DFT results

crystal	symmetry	system	theory	remark	electron band mass [mₑ]
Ag3TlZrS4	No. 215	at the lattice parameters of Ag3TlTiS4	PBEsol	-	0.57
KMg4PAs2	No. 123	pressure: 4 GPa	HSE06	doubtful	0.31
cadmium metaborate	No. 87	-	r²SCAN+D3(BJ)	-	0.57
Sr2BiSbO4BrCl	Pm	at 8 GPa	PBEsol	-	0.64
C4H5IN2O	No. 2	pressure: 8 GPa	HSE06+D3(BJ)	-	1.82
In2Ga4SeS5	Cm	-	r²SCAN+D3(BJ)	-	0.20
Sc4SSeTe4	No. 8	-	HSE06+D3(BJ)	doubtful	0.53
Na2AlGaSSe3	No. 1	at the lattice parameters of Cu2AlGaSSe3	PBEsol	-	0.24
CB4Cl6O	No. 160	-	rVV10	doubtful	2.14
Zn2CrAl3O8	No. 166	-	PBEsol+U	-	0.36
K2CdTiO4	I-4	+3.38% shear strain between [001] and [110]	PBEsol	-	0.67
BaNiF6	R-3m	+4.5% biaxial strain in the (0001) plane	LDA	doubtful	1.93
CuGaSi2O6	R3	-	GLLB-SC	-	0.39
hafnium oxide	No. 31	[100]–[010] shear strain: +2.25%	MVS	-	1.09
C3H9ClSi	No. 11	[001]–[010] shear strain: +1.8%	LDA	-	0.55
ZnTiF6	Fm-3m	-	vdW-DF2	doubtful	8.00